{"compound": "SrPd6In6", "space_group": "C2/m", "system": "neutral In vacancy (site 1 of 3), 26-atom cell, from the pure elements", "method": "DFT-PBEsol", "defect formation energy [eV]": 0.56}
{"compound": "NaLiBe2As2", "space_group": "P-3m1", "system": "neutral Na-site vacancy, supercell size: 54 atoms, reference: pure elements", "method": "MACE-MPA-0 (machine-learned potential)", "defect formation energy [eV]": 1.46}